compound & symmetry & method & result \\
\hline
Hf$_2$Sn & I4/mcm, no. 140 & r2SCAN meta-GGA & volume per atom 22.0 A^3/atom \\
LuLa$_3$O & Pm-3m, no. 221 & r2SCAN meta-GGA & ΔE$_f$ -1.24 eV atom⁻¹ \\